Computed values

triclinic Ag2Rb4As2SeS7 [#1], middle one of the dopant pairs / vdW-DF2 (remark: doubtful: it includes the strain energy of another functional's geometry) / pair interaction energy E_int (negative values indicate attraction): -0.004 eV
SrLaIr4Ge4 [P4/mmm], Si substituting for Ge (site 1 of 2), 1 in 16 / r2SCAN / mean density of states in a window of roughly ±0.4 eV centred on EF: 0.349 states/eV per atom
orthorhombic MoNbTaZrS8 [#25] / SCAN+rVV10 (remark: doubtful: a missing or small moment may come from starting with too little spin, or none) / mean density of states in a window of roughly ±0.4 eV centred on EF: 0.492 states/eV per atom / maximum atom-resolved spin moment: 0.005 Bohr magnetons
monoclinic HfSbS4 [#12], 2D sheet, 2-layer-thick film / r2SCAN+rVV10 (remark: doubtful) / WF: 5.96 eV
La3InGa [Fmmm] / PBEsol / formation energy from the elements: -0.47 eV atom⁻¹
tetragonal Hf5N4 [#87], (001) facet, thickness t = 9.1 Å / HSEsol / WF: 2.83 eV
monoclinic Bi2Ba2S5 [#12], V_S^0 (site 2 of 3), 36-atom simulation cell, with respect to the elemental phases / optB88-vdW (remark: doubtful: it includes the strain energy of another functional's geometry) / formation enthalpy: 2.59 eV
trigonal Sn2Zn2SrBa [#164], (11-20) facet, thickness t = 6.9 Å / r2SCAN / mean distance to the closest neighbouring atom: 2.892 Å / height difference between the highest and lowest nuclei in the film: 5.029 Å / minimum atomic pair distance r_min: 2.588 Å
AuSb2F12 [P-1], neutral F vacancy (site 6 of 6), 30-atom cell, from the pure elements / LDA (remark: doubtful: it includes the strain energy of another functional's geometry) / formation enthalpy: 2.84 eV
tetragonal RhNb14Ta [#123] / vdW-DF2 / mean density of states in a window of roughly ±0.4 eV centred on EF: 1.166 states/eV per atom
tetragonal Au4Pd4Ba3 [#121], V_Au^0, 33-atom host supercell / r2SCAN / mean density of states in a window of roughly ±0.4 eV centred on EF: 0.223 states/eV per atom
B8As3P5 [Cm] / Hartree-Fock / calculated Eg: 7.33 eV
orthorhombic Ag2TeS2Se [#36], (010) facet, thickness t = 8.4 Å / HISS / calculated direct band gap: 2.699 eV
Hf2ZrSeTe5 [P3m1], Nb substituting for Hf (next to 6 Te), 1 in 8 / r2SCAN+rVV10 / mean density of states in a window of roughly ±0.4 eV centred on EF: 0.259 states/eV per atom
tetragonal Rh5Sc2B2Si [#127], Sb_Si, on 1 of 4 sublattice sites / PBEsol / mean density of states in a window of roughly ±0.4 eV centred on EF: 0.266 states/eV per atom
orthorhombic PdCaO3 [#63], Pd_Ca^0, 30-atom simulation cell, with respect to the elemental phases / revTPSS (remark: doubtful: it includes the strain energy of another functional's geometry) / formation enthalpy: 7.01 eV
cubic Al7Cr [#225], Al_Cr^0, Al-rich case, periodic cell with 32 atoms / PBEsol (remark: doubtful) / formation enthalpy: -0.10 eV
cubic SnNiPtSc [#216], Ni_Sn^0, 32-atom host supercell / r2SCAN+rVV10 / mean density of states in a window of roughly ±0.4 eV centred on EF: 0.587 states/eV per atom
Pt7PdGe3Si5 [Pm], neutral Pd-on-Ge antisite (next to 2 Ge, 2 Pd and 4 Pt), 32-atom cell, from the pure elements / r2SCAN / formation enthalpy: 0.09 eV
monoclinic zirconium triselenide [#11], Ir_Se (site 3 of 3), on 1 of 24 sublattice sites / PBEsol (remark: doubtful: the smearing may have much effect on the result) / cell spin magnetic moment: 0.000 Bohr magnetons / maximum atom-resolved spin moment: 0.000 Bohr magnetons
monoclinic Ni5As [#12], (110) facet, thickness t = 4.1 Å / r2SCAN / surface energy per unit area: 1.71 J m-2
orthorhombic Y3AsS2 [#71], (100) facet, thickness t = 7.9 Å / PBEsol / surface energy per unit area: 1.29 J m-2
tetragonal Ga2Ir2La [#139], Ge_Ga, on 1 of 10 sublattice sites / HSE06 / mean density of states in a window of roughly ±0.4 eV centred on EF: 0.352 states/eV per atom
PbCd5S3Se3 [Cm] / GW (G0W0 from r2SCAN) / calculated maximum bandgap in the neighbourhood of the Fermi energy: 1.805 eV / calculated energy gap between occupied and unoccupied states: 1.805 eV